* C (Fd-3m), interstitial N, charge +1, no free-carrier scattering: PBEsol (partly with r²SCAN force constants) + T-matrix and Boltzmann transport (remark: the same calculation in r2SCAN missed its lab check on dopants that give free carriers; rough, as it's largely extrapolated to long waves; from a small supercell, whose images affect the defect strongly; the force constants are rough) κL at 300 K with 1 × 10²¹ defects/cm³ 233 W/mK
* Ru (0001), bare, reaction OctPO3H2 → C8H18O3P* + H* (by C-H scission; OctPO3H2 = octylphosphonic acid), cell footprint 1.57 nm²: r²SCAN+rVV10 (remark: crowded by its periodic images) transition-state Bader charge of the reacting Ru atom 0.00 e, transition-state Bader charge of the reacting C atom -0.89 e, transition-state Bader charge of the reacting H atom 0.01 e
* the reaction N2H4* → 2 NH2* on Rh(111) precovered with 7.9 NH per nm², 1.01 nm² cell: rev-vdW-DF2 (remark: this method missed its lab check on clean surfaces' barriers; the barrier may be too high, as the path starts above the reactants' lowest state; the layer rearranges into a higher form than its reference, and a lower one may exist) transition-state destabilisation relative to the clean surface, both energies referenced to the gas (positive = less stable) 1.42 eV
* the reaction Ta(N(CH3)2)N* + H* → TaN* + HN(CH3)2* on N-terminated ε-TaN(10-11): harmonic transition-state theory on optB88-vdW//rev-vdW-DF2 (remark: the same calculation in rev-vdW-DF2 missed its lab check on barriers; the saddle is only one stage's, and another may be higher; a lower path, on which other bonds change too, may exist; DFT didn't follow the whole path) 200 °C forward rate constant per site at unit coverages, log10(k/s⁻¹) -14.0, 300 °C forward rate constant per site at unit coverages, log10(k/s⁻¹) -9.4, 400 °C forward rate constant per site at unit coverages, log10(k/s⁻¹) -6.1, log10 of the reverse rate constant in s⁻¹ at 300 °C, per site at unit coverages 0.7
* wurtzite gallium mononitride (P63mc), Zr_Ga, +1 charge state, 1 × 10²⁰ defects per cm³, excluding phonon scattering by free carriers: PBEsol (partly with r²SCAN force constants) + T-matrix and Boltzmann transport (remark: the same calculation in r2SCAN missed its lab check on dopants that give free carriers; the defect's scattering is probably a little low; from a small supercell, whose images affect the defect strongly) mean phonon-defect scattering rate τ⁻¹ at a frequency of 1 THz 0.11 ns⁻¹, mean phonon-defect scattering rate τ⁻¹ at a frequency of 1.5 THz 0.57 ns⁻¹, mean phonon-defect scattering rate τ⁻¹ at a frequency of 2 THz 2.0 ns⁻¹, mean phonon-defect scattering rate τ⁻¹ at a frequency of 3 THz 20 ns⁻¹, mean phonon-defect scattering rate τ⁻¹ at a frequency of 4 THz 52 ns⁻¹, mean phonon-defect scattering rate τ⁻¹ at a frequency of 6 THz 17 ns⁻¹
* Sr3Sn5 (Cmcm), at the r2SCAN equilibrium geometry, lattice constants ordered b < a < c: DFT-PBEsol Sharvin conductance per unit area through the (111) plane 0.241 ×10¹⁵ S/m²
* amorphous In-Ga-Zn-O (In:Ga:Zn = 1:1:2), Ga atom (bonded to 4 O; 2.59 Å from the defect) at an O vacancy holding two H (charge +2; as one H on metal and a hydroxyl; the missing O was bonded to 1 In, 1 Ga and 2 Zn; nearest metals In at 2.0 Å, Zn at 2.2 Å, Zn at 2.4 Å, Ga at 2.6 Å and Zn at 3.5 Å): LAK on r²SCAN geometries (remark: such values missed their lab check; a learned potential made the glass; includes a lasting rearrangement of the glass) ⁷¹Ga quadrupolar coupling constant C_Q 24.7 MHz
* clean AlN(10-10), S atom (in F3S; bonded to 3 F, and to N of the surface) of reacted SF6 (split into F3S (on N) and 3 × F (on Al)), coverage = 1.08/nm2: HSE06 ΔSCF on r²SCAN+rVV10 geometries (remark: its lab check passed, but had no case like this; other products may be lower; less sure, as electrons probably drifted into a level that the hole pulls down; functionals disagree widely) S 2p3/2 XPS binding energy referred to the vacuum level of the surface before adsorption and calibrated to a single measured peak 177.15 eV